Simulation summary

At the r2SCAN+rVV10 level, monoclinic La₆P₂Se₃S (space group C2/m, No. 12) shows a shear modulus of 42.8 GPa, a Young's modulus of 109 GPa, a Poisson ratio of 0.27, a density of 5.86 g/cm³, a hydrostatic bulk modulus of 77.8 GPa and a universal anisotropy index of 1.6.
At the r²SCAN level, Gd2H4S (space group R-3m) shows a bulk over shear modulus of 1.42, a longitudinal sound speed of 5.03 km/s, a transverse sound speed of 3.03 km/s, a mean sound speed of 3.35 km/s, a Debye temperature of 432 K and a minimum lattice thermal conductivity of 1.2 W/(m K).
According to r²SCAN, tetragonal CoPd₂Ag (space group P4/mmm, No. 123) has a largest spin moment within a sphere of 2.30 μB.
According to r²SCAN, monoclinic Mg₃ZnGa₃ (space group C2/m, No. 12) has a wavelength (dip in reflectance) of 670 nm and a reflectance (dip in reflectance) of 59 %.
At the r2SCAN+rVV10 level, monoclinic RbYCl₄ (space group C2/c, No. 15) shows an energy above hull of 52 meV/atom, a cohesive energy of 4.31 eV/atom and a density of 2.79 g/cm³.
At the r2SCAN+U level, CuMg14NiO16 (space group Pmmm) shows an elastic constant (C11) of 309 GPa, an elastic constant (C12) of 106 GPa, an elastic constant (C13) of 102 GPa, an elastic constant (C22) of 322 GPa, an elastic constant (C23) of 98.6 GPa and an elastic constant (C33) of 286 GPa.
At the r²SCAN level, hexagonal LaMg₅ (space group P6/mmm, No. 191) shows a formation energy of -0.08 eV/atom.
According to r2SCAN+rVV10, Sb3Se4 (space group C2/m) has a mean Bader basin volume (Sb) of 24.4 Å³ and a mean Bader basin volume (Se) of 30.0 Å³.
At the r²SCAN level, tetragonal WFe₃Al₂ (space group P4/mmm, No. 123) shows an interband ε2 (0.5 eV) of 36, an interband ε2 (0.75 eV) of 34, an interband ε2 (1 eV) of 42, an interband ε2 (1.25 eV) of 38, an interband ε2 (1.5 eV) of 32 and an interband ε2 (2 eV) of 19.
At the r²SCAN level, orthorhombic CsCu₅S₃ shows an electron density of states mass of 1.2 m_e, an effective density of conduction states at 300 K of 3.4e+19 per cm³, a distance to the next conduction band of 0.72 eV, a hole mass of 0.68 m_e, a hole density of states mass of 2.4 m_e and an effective density of valence states at 300 K of 9.3e+19 per cm³.
At the r2SCAN+U+rVV10 level, MnCrCl6 (space group C2) shows a formation energy of -1.33 eV/atom.
At the r²SCAN level, rhombohedral Co₂PtSi₄ (space group R3̄m, No. 166) shows an electrons per atom (filled shells, Co 3d) of 8.1, a band centre from the Fermi level (filled shells, Co 3d) of -2.17 eV, an electrons per atom (filled shells, Pt 5d) of 8.9, a band centre from the Fermi level (filled shells, Pt 5d) of -4.18 eV, an electrons per atom (filled shells, Si 3p) of 2.7 and a band centre from the Fermi level (filled shells, Si 3p) of -4.47 eV.
At the r²SCAN level, hexagonal Y₂Ir₉B₆ (space group P6/mmm, No. 191) shows an electrons per atom (filled shells, Y 4d) of 1.8, a band centre from the Fermi level (filled shells, Y 4d) of -3.16 eV, an electrons per atom (filled shells, Ir 5d) of 7.8, a band centre from the Fermi level (filled shells, Ir 5d) of -3.63 eV, an electrons per atom (filled shells, B 2p) of 2.6 and a band centre from the Fermi level (filled shells, B 2p) of -5.21 eV.
At the r2SCAN+U level, monoclinic Ca₂ZnFeSi₄O₁₂ (space group C2, No. 5) shows a formation energy of -2.94 eV/atom.
According to r²SCAN, MgNi4Au (space group F-43m) has a nearest neighbours (Ni–Ni) of 2.38 Å, a nearest neighbours (Mg–Ni) of 2.79 Å and a nearest neighbours (Ni–Au) of 2.79 Å.
At the r²SCAN level, cubic CrV₄Se₈ (space group F4̄3m, No. 216) shows a site moments (Cr) of 3.20 μB and a site moments (V) of 1.67 μB.
According to r²SCAN, cubic Sr₂Ca₆RhAg (space group Fm3̄m, No. 225) has a nearest neighbours (Ca–Rh) of 2.78 Å, a nearest neighbours (Ca–Ag) of 3.02 Å and a nearest neighbours (Sr–Ca) of 4.10 Å.
According to r2SCAN+rVV10, triclinic TlPuGe₂Br₈ (space group P1̄, No. 2) has a distance to the next valence band of its spin of 0.12 eV and a distance to the valence top of the other spin of 0.56 eV.
According to r2SCAN+rVV10, monoclinic KSnCl₂F (space group P2₁/m, No. 11) has a mean Bader basin volume (K) of 19.8 Å³, a mean Bader basin volume (Sn) of 21.5 Å³, a mean Bader basin volume (Cl) of 31.8 Å³ and a mean Bader basin volume (F) of 15.5 Å³.
At the r²SCAN level, orthorhombic Ti₂Mo₃Si₃ (space group Ibam, No. 72) shows an electrons per atom (filled shells, Ti 3d) of 3.0, a band centre from the Fermi level (filled shells, Ti 3d) of -1.94 eV, an electrons per atom (filled shells, Mo 4d) of 5.4, a band centre from the Fermi level (filled shells, Mo 4d) of -2.72 eV, an electrons per atom (filled shells, Si 3p) of 2.9 and a band centre from the Fermi level (filled shells, Si 3p) of -3.81 eV.
At the HSE level, monoclinic CsBaCrO₄ (space group P2₁/m, No. 11) shows a theoretical band gap of 2.32 eV.
At the r²SCAN level, tetragonal CaScAl₂ (space group P4/mmm, No. 123) shows a colour CIELAB (L*) of 80, a colour CIELAB (a*) of -1, a colour CIELAB (b*) of -2 and a colour CIELAB (C*) of 2.
According to r2SCAN shifted to the HSE06 gap, orthorhombic AgSbS₂ (space group Fdd2, No. 43) has a refractive index at long wavelengths of 3.55, an electronic permittivity of 12.6, a refractive index at 589 nm of 4.42, a birefringence at long wavelengths of 0.356, a birefringence at 589 nm of 0.850 and an onset of direct absorption at 1 per μm of 1.27 eV. In experiments on AgSbS2 (miargyrite, C2/c), the size of the birefringence is 0.45 (at 589 nm).
At the r²SCAN level, LiAg2PO4 (space group I-4) shows a mean electron effective mass of 0.49 m_e.
According to r²SCAN, tetragonal La₃Al₂O₇ (space group I4/mmm, No. 139) has a nearest neighbours (Al–O) of 1.89 Å and a nearest neighbours (La–O) of 2.44 Å.
At the r2SCAN+rVV10 level, Rb3CeSc3Se8 (space group R-3m) shows an electron density of states mass of 30 m_e, an effective density of conduction states at 300 K of 4.1e+21 per cm³, a distance to the next conduction band of 0.18 eV, a hole mass of 1.0 m_e, a hole density of states mass of 2.5 m_e and an effective density of valence states at 300 K of 9.8e+19 per cm³.
According to r²SCAN, orthorhombic VRuSi (space group Ima2, No. 46) has a net magnetic moment of 0.00 μB/atom.
At the r2SCAN+U level, CaMgMnCl6 (space group P42nm) shows an energy above hull of 27 meV/atom and a density of 2.52 g/cm³.
At the r²SCAN level, monoclinic Ca₂Au₂GaAl₃ (space group Cm, No. 8) shows a bulk modulus of 75 GPa.
At the r²SCAN level, tetragonal PdPtCu (space group I4mm, No. 107) shows an elastic constant (C11) of 323 GPa, an elastic constant (C12) of 131 GPa, an elastic constant (C13) of 179 GPa, an elastic constant (C33) of 228 GPa, an elastic constant (C44) of 87.2 GPa and an elastic constant (C66) of 31.9 GPa.
At the r2SCAN+rVV10 shifted to the HSE06 gap level, RbCdScSe3 (space group P21/m) shows a theoretical onset above band gap of 0.24 eV, an onset of direct absorption at 10 per μm of 3.16 eV, a direct absorption at 589 nm of 0.00 per μm and an efficiency of an ideal solar cell 0.5 μm thick by direct absorption of 5.6 %.
At the r²SCAN level, LaNiPdGa (space group R3m) shows a plasma frequency of 4.87 eV, a rms Fermi velocity of 5.26 ×10⁵ m/s, a resistivity times mean free path of 12.3 ×10⁻¹⁶ Ω m², a lowest plasma frequency of 3.38 eV, a highest plasma frequency of 5.47 eV and a resistivity times mean free path along best axis of 10.2 ×10⁻¹⁶ Ω m².